{"compound": "Ta", "space_group": "Im-3m", "system": "free-standing 0.7 nm thick (110) film, 3 atomic layers, with 6.5 O atoms/nm² adsorbed in an ordered layer on the top face", "method": "PBEsol + non-self-consistent spin-orbit coupling on rescaled r2SCAN geometries", "density of states at the Fermi level (per atom of the conductor) [states/(eV atom)]": 1.32}
{"compound": "Al", "space_group": "Fm-3m", "system": "free-standing 0.71 nm thick (110) film, 5 atomic layers", "method": "PBEsol on rescaled r2SCAN geometries", "density of states at the Fermi level [states/(eV atom)]": 0.321}
{"compound": "Ru", "space_group": "P6₃/mmc", "system": "freestanding [21̄1̄0]-oriented nanowire, 0.8 nm in diameter,, 10-atom repeat unit", "method": "r2SCAN", "remark": "magnetic here, unlike the bulk, perhaps spuriously; functionals differ widely on its moments", "density of states at the Fermi level [states/(eV atom)]": 1.08}
{"compound": "Co", "space_group": "Fm3̄m", "system": "substrate-free layer, 2.2 nm thick, parallel to the (111) plane, 11 monolayers", "method": "r2SCAN on rescaled PBEsol geometries", "density of states at the Fermi level [states/(eV atom)]": 0.665}